- orthorhombic GeHoPd (Imm2, #44): r²SCAN (remark: 4f moments left out) magnetization M 0.0 μB/atom
- orthorhombic CaS4SiSr (Pnma, #62): r²SCAN magnetization M 0.0 μB/atom
- monoclinic AcAg2Ba (P2_1/m, #11): r²SCAN magnetization M 0.0 μB/atom
- orthorhombic LaPd2Si (Pnma, #62): r²SCAN magnetization M 0.0 μB/atom
- rhombohedral Ca6H12W (R-3, #148): r²SCAN+rVV10 magnetization M 0.0 μB/atom
- TlLaO2 (R-3m): r²SCAN magnetization M 0.0 μB/atom
- CdI2-type Te2Zr: r²SCAN magnetization M 0.0 μB/atom